DFT results

Formula & Symmetry & Theory & Bulk modulus [GPa] \\
\hline
LiMnCl3 & C2/m & r2SCAN & 26 \\
β-Ca3Al2N4 & - & r2SCAN & 121 \\
Pu2ZnGa3 & P63/mmc & r2SCAN & 80 \\
K3NdSb2O6 & P-3 & r2SCAN & 39 \\
Ir3Si & I4/mcm & r2SCAN & 321 \\
Li6MgPb2 & P-3m1 & r2SCAN & 28 \\
AuTl2Bi & Cmcm & r2SCAN+rVV10 & 28 \\
Nb2NiAl3 & R-3m & r2SCAN+rVV10 & 173 \\
TlAgO2 & R-3m & r2SCAN+rVV10 & 110 \\
Y4BiTe3 & I4/mmm & r2SCAN+D4 & 66 \\
Sc8RuAg2 & C2/m & r2SCAN & 78 \\
LuAsO4 & I41/amd & r2SCAN & 151 \\
Bi2In2Se5 & P-3m1 & r2SCAN+rVV10 & 31 \\
Mn3GaN & Pm-3m & r2SCAN & 110 \\
Zr6MnZn5 & Immm & r2SCAN & 120 \\
Y2HgTe & Cmcm & r2SCAN & 67 \\